## methylated amorphous SiO2 (a model of SiOCH), with 2.8 Si-CH3 and 1.4 OH per nm², reaction O-H* + Hf(OiPr)4 → O-Hf(OiPr)3* + iPrOH (Hf(OiPr)4 = tetraisopropoxohafnium), 1.45 nm² cell
rev-vdW-DF2//r²SCAN+rVV10 results
remark: r2SCAN+rVV10 missed its lab check on barriers; one patch of a glass that a learned potential made; the slab may have a lower form
activation barrier (from the adsorbed state): 0.18 eV
transition-state energy (relative to the separated reactants): -1.01 eV